First-principles data

Compound; Symmetry; System; Functional; Remark; Result
amorphous In-Ga-Zn oxide (In:Ga:Zn = 1:1:4); -; "Zn atom (with a share of the trapped electrons; neighbours O at 1.98, 2.04 and 2.13 Å; nearest metal Ga at 2.56 Å; 1.64 Å from the defect) at an O vacancy with one H 2.1 Å away (charge -1; as H on metal; the missing O was bonded to 1 Ga and 2 Zn; the metals nearest to the vacant site are Ga at 1.5 Å, Zn at 1.6 Å, Zn at 1.9 Å, Ga at 3.3 Å and Zn at 3.4 Å)"; LAK on r²SCAN geometries; "such values missed their lab check; a learned potential made the glass; it may ionize in a larger cell; metals trap two of the electrons, and in HSE06 such forms are almost never as stable as charge +1"; "C_Q(⁶⁷Zn) -19.4 MHz; electric-field-gradient (EFG) asymmetry η 0.79"
orthorhombic RhSi; Pnma; Cl diffusing interstitially, host Si pushed off its site and replaced by Cl in the relaxed initial state; PBEsol on rescaled r²SCAN geometries; "not checked against measurements; the small cell strains the saddle, raising its energy; the barrier for three-dimensional diffusion is at rougher settings; one hop wasn't confirmed by a DFT saddle, so a barrier may be higher"; "Em (3D diffusion, without ZPE) 1.61 eV; migration energy Em for three-dimensional diffusion including r2SCAN ZPE 1.60 eV"
reaction of the NH2O⁻ anion with GeH(SiH3)(OH)–SiH3 (model compound for SiGe) that cleaves the Ge–Si linkage in water; -; 1 M etchant, +3 explicit H2O, direct reaction, no adduct formed; ωB97M-V/C-PCM//B3LYP-D4; "this method missed its lab check; the change with temperature is unreliable; ωB97M-V's barriers for Ge and SiGe are far above those from measured etch rates"; log10 of the reaction rate per bond in 1/s from the Eyring equation at 80 °C with 1 M etchant 0.4
reaction Zr(N(CH3)2)4* + H* → Zr(N(CH3)2)3* + HN(CH3)2* on Al-terminated D023-ZrAl3(110); -; -; optB88-vdW//rev-vdW-DF2; this method puts whole depositions too far uphill; energy change of the surface reaction, each species adsorbed on its own -0.34 eV
amorphous In-Ga-Zn oxide (In:Ga:Zn = 3:1:1); -; "O atom (bonded to 1 In and 2 Ga; 3.94 Å from the defect) at an O vacancy holding one H (charge +1; as H on metal; the missing O was bonded to 1 In and 2 Ga; nearest metals Ga at 1.9 Å, Ga at 2.2 Å, In at 2.8 Å, In at 3.4 Å and In at 3.5 Å)"; r2SCAN; "not checked against measurements; a learned potential made the glass; without the cell's charged background, about 0.2 eV higher per unit of positive charge; with the core hole its sign may differ"; "initial-state ΔBE(O 1s) vs. the O mean in the defect-free film -0.40 eV; initial-state oxygen 1s core-electron binding energy minus that of the same atom without the defect 0.15 eV"
m-HfO2; -; nearest-neighbor Si_Hf–H_i pair, N↑ − N↓ equivalent to 0 μB at q = +1 and 1 μB at q = 0; DD-r²SCAN + one-dimensional multiphonon theory with HSE06 coupling; "one charge is never the lowest (negative U); one vibration describes it poorly; from an extrapolated curve; other routes probably dominate; such values missed their lab check badly, and real capture can be far faster"; electron capture cross section by direct multiphonon emission at 300 K for the defect in charge state +1 2e-16 cm²
LaF3(0001) slab; -; reaction La* + 3 F* + NH3(g) → La vacancy + LaF2(NH2)(g) + HF(g) at a top La atom (originally bonded to 9 F), lateral cell area of 1.33 nm²; r²SCAN+rVV10; this method missed its lab check on which materials etch; overall ΔE per removed atom 7.87 eV
aqueous cleavage of the Si-Si bond of SiF3-SiH2BH3⁻ (a cluster model of boron-doped silicon) by OH⁻; -; 3 added explicit waters, c(etchant) = 1 mol/L, along the associative path; r²SCAN-D4/SMD//B3LYP-D4; "this method missed its lab check; no saddle was found, so a constrained structure stands in for it; continuum solvation is poor at so high a charge"; first transition-state free energy with respect to infinitely separated reactants (silicon–oxygen bond formation and hydrogen transfer, 25 °C) 36.8 kJ mol⁻¹